Computed values

compound & system & method & remark & result \\
\hline
H-covered 4H-SiC(0001) with bilayer steps, apart from the reacting sites & reaction Br* + H* → HBr(g) (recombinative desorption) at an atom of a step's edge and a top atom bonded to it (C-Br and Si-H), 2.62 nm² simulation cell & transition-state theory on HSE06-D3(BJ)//r2SCAN+rVV10 & r2SCAN+rVV10 missed its lab check on barriers; a spin crossing wasn't calculated; a structure isn't fully relaxed; its electronic state is in doubt & log10 k (k in s⁻¹) at 1100 °C 5.4; log10 k (k in s⁻¹) at 1350 °C 6.8; log10 k (k in s⁻¹) at 1600 °C 7.8 \\
beryllium-doped wurtzite ZnO (50% of cation sites) & zero external stress, single Zn₂₄Be₂₄O₄₈ SQS cell, concerted ferroelectric switching via layered hexagonal geometry & DFT-PBEsol & the same calculation in r2SCAN+rVV10 missed its lab check; real films switch at far lower fields & intrinsic coercive field for forward switching, from the steepest slope of the energy path 31.5 MV/cm; backward-switching intrinsic Ec, from the steepest gradient of the energy–polarization path 31.4 MV/cm \\
otherwise clean Si(001)-2×1, strained by −3.0% in its plane & reaction H* + H* → H2(g) (recombinative desorption) at the two atoms of one dimer (Si-H and Si-H), 2.22 nm² cell & RPBE//r2SCAN+rVV10 & not checked against measurements & reaction energy including product desorption 1.59 eV; ΔE(ads. products), pre-desorption reaction energy 1.61 eV; energy cost of desorbing the gaseous product from the surface -0.03 eV \\
1T-HfS₂-monolayer-supported Ta6 cluster & lowest total energy among the structures sampled, no cluster-surface reaction & rev-vdW-DF2 & the same calculation in r2SCAN+rVV10 missed its lab check; rests on an intact structure that is metastable against reacting with the surface & Eb = [n E_adatom/slab − E_cluster/slab − (n − 1) E_slab]/n 0.72 eV; adatom detachment energy (one atom, final state an isolated adatom) 1.36 eV; ΔE per atom relative to bulk metal 2.06 eV; average energy per atom needed to remove all atoms of the cluster from the surface to vacuum as free atoms 6.19 eV; fragmentation energy into adsorbed clusters of 4 and 2 atoms 3.65 eV \\
the reaction CH2OH* → CH2* + OH* on Si-terminated tetragonal WSi2(112) & - & harmonic transition-state theory on rev-vdW-DF2 & this method missed its lab check on barriers & 200 °C forward rate constant, log10(k/s⁻¹) 3.3; 300 °C forward rate constant, log10(k/s⁻¹) 4.8; 400 °C forward rate constant, log10(k/s⁻¹) 5.9 \\
amorphous InGaZnO₄ & In atom (with a share of the trapped electrons; neighbours O at 2.14, 2.32, 2.46 and 2.47 Å; nearest metal Zn at 3.04 Å; 2.65 Å from the defect) at interstitial H (charge -1; as a hydroxyl; nearest metals Zn at 2.3 Å, Zn at 2.5 Å, Zn at 2.6 Å, In at 2.7 Å and Ga at 3.3 Å) & r2SCAN ΔSCF & not checked against measurements; a learned potential made the glass; it may ionize in a larger cell; metals trap two of the electrons, and in HSE06 such forms are almost never as stable as charge +1; without the cell's charged background, about 0.2 eV higher per unit of positive charge & core-electron binding energy shift ΔCEBE of In 3d from the In mean in the defect-free film -0.77 eV \\
PbF₂⁻ + F dissociation channel of electron attachment to an isolated PbF₃ molecule & - & ωB97M-V//ωB97X-D3(BJ) & not checked against measurements & 0 K thermochemical threshold energy 0.17 eV \\
amorphous In-Zn oxide (In:Zn = 1:5) & In atom (bonded to 5 O; 3.57 Å from the defect) at an O vacancy holding one H (charge -1; as H on metal; the missing O was bonded to 3 In; nearest metals In at 2.1 Å, In at 2.1 Å, In at 2.3 Å, In at 3.5 Å and Zn at 3.5 Å) & DFT (r2SCAN) & not checked against measurements; a learned potential made the glass; it may ionize in a larger cell; metals trap two of the electrons, and in HSE06 such forms are almost never as stable as charge +1; without the cell's charged background, about 0.2 eV higher per unit of positive charge; with the core hole its sign may differ & initial-state ΔBE(In 1s) vs. the In mean in the defect-free film -0.14 eV; In 1s BE shift (initial state only, same atom, defective minus pristine) 0.06 eV \\
RuCp2 adsorbed on bare α-MoO3(010) & coverage 0.77 per nm², intact & rev-vdW-DF2//r2SCAN+rVV10 & not checked against measurements; the gap nearly closes, so it's sensitive to the cell and method & E_ads (negative for stable adsorption) -0.77 eV \\
a-HfAl₂O₅ & reaction Al-O + HF → Al-F + H-O of one molecule with one Al-O bond, attack at Al 6-fold coordinated by O, leaving O 3-fold coordinated by Al at 89° and 120° to the reacting bond, one 1.88 Å bond chosen for low product energy & r2SCAN+rVV10 & this method missed its lab check on reaction energies; a learned potential made the glass; other bonds change too; the search is unsure in glasses with a metal; the molecule falls apart with no barrier; includes a lasting rearrangement of the glass & reaction energy relative to the gas-phase molecule and the pristine glass (negative = exothermic) -1.70 eV \\
amorphous Si₃N₄ surface with 4.3 NH₂ nm⁻² and 4.3 NH nm⁻² & reaction [C6H5S]* + HfCl4 → Cl* + [C6H5S]HfCl3 at a full inhibitor layer of benzenethiol (bound by PhSH + NH2* → C6H5S* + NH3; 3.4 per nm²), less one molecule per cell,, 1.16 nm² periodic slab model & HSE06-D3(BJ)//r2SCAN+rVV10 & not checked against measurements; an unconfirmed saddle; its edge-sharing tetrahedra may be unusually reactive; one patch of a glass that a learned potential made; the slab has a lower form & saddle-point energy relative to the isolated reactants 0.39 eV; activation barrier relative to the adsorbed state 1.94 eV \\
gas-phase reaction SiMe3(NHSiMe3) + H2O → SiMe3(OH) + SiMe3(NH2) & - & transition-state theory on ωB97M(2)//PBE0-D3(BJ) & not checked against measurements; the barrier from the reactants' complex may be much higher & log10 of the effective first-order rate constant in s⁻¹ for 100 Pa of coreactant at 200 °C -11.2; log10 of the effective first-order rate constant in s⁻¹ for 100 Pa of coreactant at 300 °C -9.0; log10 of the effective first-order rate constant in s⁻¹ for 100 Pa of coreactant at 400 °C -7.4 \\
clean C54-TiSi₂(001) & reaction HfCl4 → HfCl3* + Cl* at a full inhibitor layer of bis(dimethylamino)dimethylsilane (bound by SiMe2(NMe2)2 → SiC4H12N* + C2H6N*; 1.3 per nm²), less one molecule per cell,, cell footprint 1.57 nm², gas pressure set to 10 Pa & transition-state theory on optB88-vdW//r2SCAN+rVV10 & not checked against measurements; its electronic state is in doubt; no saddle was found; the products lie above the transition state; the slab has a lower form; with estimated vibrations & log10 of the forward turnover frequency in s⁻¹ at 250 °C, neglecting the reverse reaction 4.1 \\
α-cristobalite SiO₂(101) slab with 4.9 Si-bound CH₃ per nm² of surface & F atom (bonded to Si of the surface) of reacted WF6 (split into CH3F5W (with CH3 from the slab, with no bond to the surface) and F (on Si)), surface coverage 0.61 nm⁻² & r2SCAN ΔSCF on r2SCAN+rVV10 geometries & its lab check passed, but had no case like this; other products may be lower & F 1s XPS peak position on a binding-energy scale zeroed at the adsorbate-free surface's vacuum level and calibrated with one measured line 691.75 eV \\
a 5-layer stack of MoS2 in AbA CaC BcB CaC AbA stacking & sites lettered from the bottom, anions in capitals & rev-vdW-DF2 & not checked against measurements & cell parameter a (kept at the isolated-layer value) 3.163 Å; interlayer binding energy per unit area per interface 22.66 meV Å⁻²; electrostatic potential of the top vacuum region relative to the bottom one 0.0 mV; out-of-plane polarization P_2D (positive upward) 0.000 pC/m \\
ruthenium (0001) bearing a complete H adlayer in the fcc positions & surface Ru atom (bonded to 2 H and 9 Ru, and to Sn of the adsorbate; 0.1 Å above the adsorbate-free surface's top heavy atom) beside reacted Sn(NMe2)4 (split into C6H18N3Sn (on Ru) and C2H7N (with H from the slab, with no bond to the surface)), surface coverage 0.99 nm⁻² & r2SCAN on r2SCAN+rVV10 geometries & other products may be lower & Bader charge on Ru in the ground state -0.01 e; final-state Bader charge of Ru, including the core-hole charge -0.31 e \\
monoclinic HfO₂ & aluminum–fluorine complex (Al_Hf–Fᵢ), charge -1, spin 1/2, about C1 symmetry, nucleus: Hf with 8 O at 2.04 to 2.33 Å, 2.22 Å from the atom with the most spin & DD-PBE0 on HSE06 geometries & this charge is never the stable one; the isotropic part lacks core polarization & isotropic component of the ¹⁷⁷Hf hyperfine tensor -21.2 MHz; dipolar ¹⁷⁷Hf hyperfine coupling constant T (A∥ = a_iso + 2T) -0.54 MHz \\
aqueous etch step in which HF breaks the Si-O bond of the Hf-silicate cluster Si(OH)₃-OHf(OH)₃ & 3 additional explicit water molecules, 1 M etchant, associative mechanism & ωB97M-V/C-PCM//B3LYP-D4 & this method missed its lab check; includes the metal's uptake of water; the metal may hold too few waters; forms with a further bridge, which can be much lower, were left out & G_rel of the product complex (25 °C, reference: infinitely separated reactants) -57.8 kJ/mol \\
freestanding (111)-oriented ZrO₂ thin film 5 cation layers thick, cut from the ferroelectric orthorhombic Pca2_1 phase & bulk P along [001], NH₃ surface density of 1 per 46 Å² on each of the two faces & one-shot HSE06 on r2SCAN+rVV10 orbitals and geometries & not checked against measurements; sensitive to the arrangement of H; the k-mesh can miss a band edge & ionisation energy EI on the P+ side 5.15 eV; E_vac − E_VBM at the negative polar surface 6.57 eV; P+ surface electron affinity 0.99 eV; electron affinity (negative polarization face) 2.40 eV; computed bandgap (counting any surface states) 4.2 eV \\
polar dissociation of an isolated NFBr₂ molecule to NFBr⁺ and Br⁻ by electron impact & - & r2SCAN-D4//ωB97X-D3(BJ) & not checked against measurements & 0 K thermochemical threshold energy 8.18 eV \\
the gas-phase ion-pair formation e⁻ + GeH2Et2 → GeH2Et⁻ + C2H5⁺ + e⁻ & - & PBE0-D3(BJ)//ωB97X-D3(BJ) & not checked against measurements & 0 K thermochemical threshold energy 9.85 eV \\
an isolated pair of neutral Tc and Te atoms & lowest electronic state found, head-on collision, by centre-of-mass energy & scalar-relativistic CCSD(T) & not checked against measurements & internuclear separation at closest approach for E = 1 eV 1.970 Å; internuclear separation at closest approach for E = 3 eV 1.892 Å; internuclear separation at closest approach for E = 10 eV 1.727 Å; internuclear separation at closest approach for E = 30 eV 1.512 Å; internuclear separation at closest approach for E = 100 eV 1.231 Å; internuclear separation at closest approach for E = 300 eV 0.966 Å \\
cyclic adsorbate cyclo[CH(CH₂CH₃)CH₂CH₂CH₂CH₂] on a Rh(111) slab & - & detailed balance with unit sticking on rev-vdW-DF2 & this method missed its lab check on binding energies & log10(k_des/s⁻¹) at 200 °C 7.4; log10(k_des/s⁻¹) at 300 °C 9.0; log10(k_des/s⁻¹) at 400 °C 10.2 \\
CpH adsorbed on Si-terminated hexagonal MoSi2(10-11) & - & detailed balance with unit sticking on rev-vdW-DF2 & this method missed its lab check on binding energies & log10(k_des/s⁻¹) at 200 °C 4.5; log10(k_des/s⁻¹) at 300 °C 6.8; log10(k_des/s⁻¹) at 400 °C 8.3 \\